Calculated properties

BeHfSi (P6_3/mmc, #194)
functional: r2SCAN
elongation of the equilibrium shape: 1
flatness of the equilibrium shape: 1.05
mean surface energy of the equilibrium shape: 2.153 J/m²
formation energy of a 5 nm particle: -0.442 eV per atom
sphericity of the equilibrium shape: 0.93

β-calcium metal
functional: r2SCAN+rVV10
elongation of the equilibrium shape: 1
flatness of the equilibrium shape: 1
share of the equilibrium shape on its main form of face: 46 %
mean surface energy of the equilibrium shape: 0.574 J/m²
formation energy of a 5 nm particle: 0.206 eV per atom
sphericity of the equilibrium shape: 0.97

MgOY (Cmce, #64)
functional: r2SCAN
elongation of the equilibrium shape: 1.02
flatness of the equilibrium shape: 1.158
mean surface energy of the equilibrium shape: 0.84 J/m²
formation energy of a 5 nm particle: -1.981 eV per atom

ScPt8 (I4/mmm)
functional: r2SCAN
elongation of the equilibrium shape: 1.04
flatness of the equilibrium shape: 1
share of the equilibrium shape on its main form of face: 55.9 %
mean surface energy of the equilibrium shape: 1.85 J/m²
formation energy of a 5 nm particle: -0.290 eV per atom
sphericity of the equilibrium shape: 0.94

ytterbium disilicide (P6/mmm, #191)
functional: r2SCAN
elongation of the equilibrium shape: 1.08
flatness of the equilibrium shape: 1
share of the equilibrium shape on its main form of face: 50 %
mean surface energy of the equilibrium shape: 0.761 J/m²
formation energy of a 5 nm particle: -0.419 eV per atom
sphericity of the equilibrium shape: 0.94

Hf3P (I-4, #82)
functional: r2SCAN
elongation of the equilibrium shape: 1.02
flatness of the equilibrium shape: 1
share of the equilibrium shape on its main form of face: 12 %
mean surface energy of the equilibrium shape: 2.07 J/m²
formation energy of a 5 nm particle: -0.550 eV per atom
sphericity of the equilibrium shape: 0.99

La2OSc2 (P4/mmm, #123)
functional: r2SCAN
elongation of the equilibrium shape: 1.05
flatness of the equilibrium shape: 1
share of the equilibrium shape on its main form of face: 29 %
mean surface energy of the equilibrium shape: 1.18 J/m²
formation energy of a 5 nm particle: -1.060 eV per atom
sphericity of the equilibrium shape: 0.95

CdHg2 (I4/mmm, #139)
functional: r2SCAN
elongation of the equilibrium shape: 1.28
flatness of the equilibrium shape: 1
share of the equilibrium shape on its main form of face: 54 %
mean surface energy of the equilibrium shape: 0.34 J/m²
formation energy of a 5 nm particle: 0.074 eV per atom
sphericity of the equilibrium shape: 0.91

BaBe2N2 (I4/mcm, #140)
functional: r2SCAN
elongation of the equilibrium shape: 1
flatness of the equilibrium shape: 1.37
share of the equilibrium shape on its main form of face: 42 %
mean surface energy of the equilibrium shape: 1.04 J/m²
formation energy of a 5 nm particle: -1.037 eV per atom
sphericity of the equilibrium shape: 0.942

In3O2Sc9 (P-3m1, #164)
functional: r2SCAN
elongation of the equilibrium shape: 1
flatness of the equilibrium shape: 1
share of the equilibrium shape on its main form of face: 42 %
mean surface energy of the equilibrium shape: 1.227 J/m²
formation energy of a 5 nm particle: -1.063 eV per atom
sphericity of the equilibrium shape: 0.93

fcc zirconium
functional: r2SCAN
elongation of the equilibrium shape: 1
flatness of the equilibrium shape: 1
mean surface energy of the equilibrium shape: 1.63 J/m²
formation energy of a 5 nm particle: 0.361 eV per atom
sphericity of the equilibrium shape: 0.98
experimental value: Zr (α (hcp), P63/mmc): mean surface energy 1.9 J/m²

alpha-Pt12Si5
functional: r2SCAN
elongation of the equilibrium shape: 1.09
flatness of the equilibrium shape: 1
share of the equilibrium shape on its main form of face: 41 %
mean surface energy of the equilibrium shape: 1.48 J/m²
formation energy of a 5 nm particle: -0.436 eV per atom
sphericity of the equilibrium shape: 0.94

Ga3Hf5 (P6_3/mcm, #193)
functional: r2SCAN+rVV10
elongation of the equilibrium shape: 1
flatness of the equilibrium shape: 1.12
share of the equilibrium shape on its main form of face: 35.7 %
mean surface energy of the equilibrium shape: 2.25 J/m²
formation energy of a 5 nm particle: -0.193 eV per atom
sphericity of the equilibrium shape: 0.98

MAX-phase CGaTi2
functional: r2SCAN
elongation of the equilibrium shape: 1.17
flatness of the equilibrium shape: 1
share of the equilibrium shape on its main form of face: 42 %
mean surface energy of the equilibrium shape: 2.17 J/m²
formation energy of a 5 nm particle: -0.614 eV per atom
sphericity of the equilibrium shape: 0.93